crystal & symmetry & theory & result \\
\hline
Ti$_3$IrC & Imma & r²SCAN & calculated band gap in the presence of spin-orbit coupling 0.00 eV \\
Ti$_3$Zn & I4/mmm & r²SCAN & L* (CIELAB colour) 80; a* coordinate in CIELAB color space 2; b* (CIELAB color) 4; colour coordinate C* (CIELAB) 4 \\